formula	symmetry	theory	result
MgTi2Pd4Zn	R-3m	r2SCAN	reflectance at a wavelength of 450 nm 41 %; reflectance at a wavelength of 550 nm 46 %; reflectance at a wavelength of 633 nm 54 %; reflectance at a wavelength of 650 nm 54 %
Zn5Au7La	Imm2	r2SCAN	Im ε_inter at ħω = 3 eV 7.8; Im ε_inter at ħω = 5 eV 5.8